Computed values

- monoclinic hafnium oxide, Cu interstitial defect complexed with Ca at the Hf position, charge +2, spin 1/2, about C1 symmetry, nucleus: O with 2 Hf at 2.07 to 2.10 Å, 1 O at 2.30 Å and 1 Ca at 2.37 Å, with the most spin: HSE06 hybrid DFT ¹⁷O principal hyperfine coupling constant (smallest in magnitude) 25.4 MHz, ¹⁷O HFC principal value Aii (second largest in magnitude) 27.3 MHz, largest-magnitude principal value of the ¹⁷O hyperfine tensor -230 MHz, A_iso^core(¹⁷O) 73.1 MHz
- beta-gallium oxide, Zn at the Ga position complexed with Sn at the Ga position, charge +1, spin 1/2, on the Ga site with 4 O at a mean 1.84 Å and the Ga site with 6 O at a mean 2.00 Å, about Cs symmetry, nucleus: O with 2 Ga at 1.80 to 1.88 Å and 1 Zn at 1.87 Å, 2.99 Å from the atom with the most spin, mean of 2 alike: HSE06 hybrid DFT ¹⁷O principal hyperfine coupling constant (smallest in magnitude) 1.37 MHz, ¹⁷O HFC principal value Aii (second largest in magnitude) 1.46 MHz, largest-magnitude principal value of the ¹⁷O hyperfine tensor -9.67 MHz, A_iso^core(¹⁷O) 2.86 MHz